At the MS1 level, Ba2SeS2 (Cmc21) (remark: doubtful) shows a CBM effective mass of 0.53 m0.